- SmRbSe₂(112̄0) slab (space group R3̄m), film thickness 4.3 Å: GGA-PBEsol average nearest-neighbor distance 2.919 angstrom, film thickness measured between the outermost atomic centers 2.524 angstrom, min. internuclear distance 2.762 angstrom
- Sc₄SbP₂S (space group Cmmm): GGA-PBEsol mean density of states in a window of roughly ±0.4 eV centred on E_F 0.295 states/eV per atom, G_H 60.32 GPa, Hill-averaged Young's modulus 149.5 GPa, highest Γ-point phonon frequency of the simulation cell 324.1 cm⁻¹, alloy formation enthalpy from the Cmmm parent compounds Sc₄Sb₃S and Sc₄P₃S 51.11 meV/atom, VRH Poisson's ratio 0.239
- TaSr₂RbO₅(100) slab (space group Immm), film thickness 8.0 Å: SevenNet-0 (machine-learned potential) surface energy γ 0.65 J/m^2
- L12 Fe₃Ge, tantalum substitutional on germanium (TaGe), 1 of 8 replaced: PBEsol+DMFT largest long-lived d-shell local moment in the paramagnetic state 1.795 μB, largest instantaneous d-shell magnetic moment 2.320 μB
- Sn₄AuCo (space group P4/mmm): PET-OMat-S (machine-learned potential) (remark: without LO-TO splitting) highest optical phonon frequency at Γ 162 cm⁻¹
- YKO₂(112̄0) slab (space group P6₃/mmc), film thickness 3.4 Å: r²SCAN+D3(BJ) surface energy γ 1.10 J/m^2
- PtTiSi₂(100) slab (space group Pmn2₁), film thickness 10.0 Å: HSE mean density of states in a window of roughly ±0.2 eV centred on E_F 0.328 states/eV per atom
- Sn₆Ru₄Y (space group I4̄2m): HSE mean density of states in a window of roughly ±0.4 eV centred on E_F 0.457 states/eV per atom